DFT results

At the DD-PBE0 on HSE06 geometries level, the Zn–N complex (Zn_Ga–N_O) in indium gallium zinc oxide in P2/m, no. 10 (Ga and Zn ordered in rows, charge +1, spin 1/2, on the O site with 2 Ga and 2 Zn at a mean 1.99 Å, about Cs symmetry, nucleus: Zn with 4 O at 1.98 to 2.20 Å and 1 N at 2.20 Å, 2.2 Å from the atom with the most spin, mean of 2 alike) (remark: this charge is never the stable one) shows a ⁶⁷Zn quadrupolar coupling constant CQ of 20.5 MHz and a Voronoi spin population of the atom of 0.030 electrons.
According to r2SCAN on HSE06 geometries, the vacancy–Mg complex (V_Zn–Mg_Zn) in B4 zinc monoxide (charge 0, spin 1, about C1 symmetry, nucleus: Zn with 4 O at 1.94 to 2.01 Å, 5.31 Å from the atom with the most spin) has a ⁶⁷Zn quadrupolar coupling constant CQ of 13.9 MHz and a Voronoi spin population of the atom of 0.010 electrons.
According to DD-PBE0 on HSE06 geometries, a Zn atom occupying an In lattice site in bixbyite diindium trioxide (charge 0, spin 1/2, on the In site with 6 O at a mean 2.19 Å, about C2 symmetry, nucleus: Zn with 6 O at 2.10 to 2.20 Å, part of the defect, 2.1 Å from the atom with the most spin) (remark: a lower, rearranged state exists) has a ⁶⁷Zn quadrupolar coupling constant CQ of -6.04 MHz and a Voronoi spin population of the atom of 0.007 electrons.
At the PBEsol on HSE06 geometries level, Zn on Si's site next to a vacancy of Si in diamond cubic Si in Fd-3m (charge -2, spin 1, about C3v symmetry, nucleus: Zn with 3 Si at 2.38 Å, part of the defect, 3.58 Å from the atom with the most spin) shows a ⁶⁷Zn quadrupolar coupling constant CQ of 49.6 MHz and a Voronoi spin population of the atom of 0.029 electrons.